| Formula | Case | Functional | Remark | Result |
|---|---|---|---|---|
| Ga-Zn-O in the amorphous phase (Ga:Zn at. ratio 5:1) | Ga atom (neighbours O at 1.84, 1.88 and 1.89 Å; nearest metal Ga at 3.17 Å; 1.64 Å from the defect) with the most spin in its sphere at an O vacancy (charge +1; the missing O was bonded to 3 Ga; nearest metals Ga at 1.6 Å, Ga at 2.3 Å, Ga at 2.5 Å, Ga at 2.9 Å and Ga at 3.3 Å) | HSE06 on r2SCAN geometries | a learned potential made the glass; it may ionize in a larger cell; this form is never the stable one in HSE06 | s-orbital spin population in the atom's PAW sphere 0.157 electrons; α minus β p-electron population in the atom's PAW sphere 0.123 electrons; d contribution to the atomic spin moment inside the PAW sphere 0.005 electrons |
| the gas-phase dissociative electron attachment e⁻ + EtCOMe → CH3CH2CO + CH3⁻ | parent molecule: 2-butanone | r2SCAN-D4//ωB97X-D3(BJ) | not checked against measurements | thermochemical threshold at 0 K 3.43 eV |
| monoclinic HfO2 | complex of an O vacancy defect and a Sn-for-Hf substitution, charge +1, spin 1/2, on the O site with 3 Hf at a mean 2.08 Å, about C1 symmetry, nucleus: Hf with 6 O at 2.01 to 2.21 Å, 3.38 Å from the atom with the most spin | HSE06 hybrid DFT | this charge is never the stable one | local spin population from Voronoi analysis 0.031 electrons; net p-electron spin within the atom's projector augmented-wave sphere 0.001 electrons; integrated d spin density inside the atomic PAW sphere 0.004 electrons |
| gas-phase dissociation MoMeF3⁺ → MoF3⁺ + CH3 | - | ωB97M-V//ωB97X-D3(BJ) | not checked against measurements | ΔE_diss(0 K) 2.99 eV |
| silicon oxycarbide (amorphous, 9 at% C, 0 at% H, model formula Si42C10O64) | reaction Si-O + NH3 → Si-NH2 + H-O of one molecule with one Si-O bond, after reaction at a typical 1.61 Å bond between the Si under attack (4 O neighbors) and the leaving O (2 Si neighbors, bond angle 129°) | r2SCAN+rVV10 | the glass is a bond-switching model; the attacked bond doesn't fully break | Si···O separation of the attacked centre and the leaving atom 2.02 Å; d(Si–N) between the attacked atom and the N from the molecule 1.70 Å; separation of the migrating hydrogen from the molecule-derived nitrogen 3.33 Å; d(O_leaving–H_transferred) 0.99 Å |
| reaction Ti(N(CH3)2)2Cl2* → Ti(CH3NCH2)(N(CH3)2)Cl2* + H* on Al-terminated γ-TiAl(110) | - | RPBE//rev-vdW-DF2 | - | energy barrier for the surface reaction from the adsorbed initial state 1.48 eV; apparent activation energy relative to the gas-phase reactant 1.05 eV |
| SiO2 on Si0.75Ge0.25(110) strained to Si | Si vacancy (charge 0; 4.5 Å into the Si0.75Ge0.25 from the interface; nearest its centre are Ge at 2.0 Å, Si at 2.0 Å and Si at 2.4 Å) in a stack | PBEsol on HSE06 geometries | atoms' shifts narrowly missed their lab check; one small model of the interface | defect-induced Ge 2p core-level binding-energy shift without final-state effects, for an individual atom 2.0 Å from the defect centre 0.15 eV; defect-induced Si 2p core-level binding-energy shift without final-state effects, for an individual atom 2.0 Å from the defect centre 0.51 eV; defect-induced Si 2p core-level binding-energy shift without final-state effects, for an individual atom 2.4 Å from the defect centre 0.17 eV; defect-induced Si 2p core-level binding-energy shift without final-state effects, for an individual atom 2.7 Å from the defect centre -0.03 eV; defect-induced Ge 2p core-level binding-energy shift without final-state effects, for an individual atom 3.4 Å from the defect centre 0.14 eV; defect-induced Si 2p core-level binding-energy shift without final-state effects, for an individual atom 3.6 Å from the defect centre 0.30 eV |
| gas-phase ion-pair formation e⁻ + HfCl2(NEt2) → HfCl(NEt2)⁺ (rearranged) + Cl⁻ + e⁻ | - | B2GP-PLYP-D3(BJ)//ωB97X-D3(BJ) | not checked against measurements | thermochemical threshold at 0 K 7.75 eV |
| aqueous cleavage of the Si-N bond of SiH-NH at a corner of the cage Si4(NH)6, whose other corners bear H (a cluster model of silicon nitride) by water | 3 additional explicit water molecules, pure water, associative mechanism | r2SCAN-D4/SMD//B3LYP-D4 | this method missed its lab check; the change with temperature is unreliable; ωB97M-V's Si-N barriers are far below those from measured etch rates | log10(k_Eyring/s⁻¹) per bond at 80 °C in pure water 1.1; log10(k_Eyring/s⁻¹) per bond at 160 °C in pure water 1.8 |
| amorphous SiO2 with 4.1 OH per nm² | etch step (*O)2SiF2 + HCl(g) → (*O)SiClF2 + *OH (HCl breaking the Si-O back bond), at a site where one Si atom starts bonded to F at 1.58, F at 1.58, O at 1.59, O at 1.61 Å, 1.45 nm² cell | transition-state theory on ωB97M-V//r2SCAN+rVV10 | r2SCAN+rVV10 missed its lab check on barriers; one patch of a glass that a learned potential made; one site of one small amorphous model; the reference surface relaxed to a lower form; the surface is metastable, as it has a lower form | log10 of the rate per vacant site in s⁻¹ for barrier crossing from the gas phase, 1 Torr and 25 °C -17.2; log10 of the rate per vacant site in s⁻¹ for barrier crossing from the gas phase, 1 Torr and 250 °C -8.9; log10 of the rate per vacant site in s⁻¹ for barrier crossing from the gas phase, 1 Torr and 600 °C -4.4; log10 of the rate coefficient in s⁻¹ for crossing the activation barrier from the adsorbed state, 25 °C -12.3; log10 of the rate coefficient in s⁻¹ for crossing the activation barrier from the adsorbed state, 250 °C -2.1; log10 of the rate coefficient in s⁻¹ for crossing the activation barrier from the adsorbed state, 600 °C 3.3 |
| gas-phase reaction [Nb(OMe)5]2 → 2 Nb(OMe)5 | - | ωB97M-V//PBE0-D3(BJ) | not checked against measurements | ΔH_298K of dissociation 147.2 kJ/mol; Gibbs energy change on reaction at 298 K and 1 bar 75 kJ/mol; Gibbs energy change on reaction at 500 K and 1 bar 27 kJ/mol; Gibbs energy change on reaction at 700 K and 1 bar -19 kJ/mol |
| gaseous BBrI2 | name: bromodiiodoborane | ωB97X-D3(BJ) | - | harmonic vibrational wavenumber (mode 1 of 6, in increasing order) 109 cm^-1; harmonic vibrational wavenumber (mode 2 of 6, in increasing order) 124 cm^-1; harmonic vibrational wavenumber (mode 3 of 6, in increasing order) 230 cm^-1; harmonic vibrational wavenumber (mode 4 of 6, in increasing order) 343 cm^-1; harmonic vibrational wavenumber (mode 5 of 6, in increasing order) 770 cm^-1; harmonic vibrational wavenumber (mode 6 of 6, in increasing order) 825 cm^-1 |